[PBEsol ΔSCF on r2SCAN+rVV10 geometries] dried amorphous SiO₂ surface with strained, exposed Si and a free OH density of 1.4 nm⁻², surface O atom (bonded to 2 Si, and to Hf of the adsorbate; 0.5 Å below the adsorbate-free surface's top heavy atom) beside intact adsorbed Hf(NEtMe)4, coverage 0.69 per nm² (remark: its lab check passed, but had no case like this; one small patch, and a learned potential made the glass; the surface is metastable, as it has a lower form; at best metastable, as a reacted form is lower): EB(O 1s) (adsorbate-free surface E_vac = 0, calibrated to one experimental line) = 537.35 eV, oxygen 1s core-electron binding energy shift (ΔCEBE) from the same level in the substrate = -0.82 eV